formula  case  functional  remark  shortest Ir-Cu distance from the solute [Å]  shortest Ir-Ru distance from the solute [Å]  Bader charge of the Ir solute [e]  Voronoi volume of the Ir solute [Å³]
Ir at the coincidence-site interface formed by joining Cu(111) to Ru(0001)  energetically preferred site, coverage of one solute per 0.72 nm², surface cells matched 13:12, misorientation 16.1°, Ru in-plane strains -2.7% and -2.7%  DFT-r2SCAN  an idealized interface, with no sites tried inside the Ru  2.49  2.57  -0.61  12.6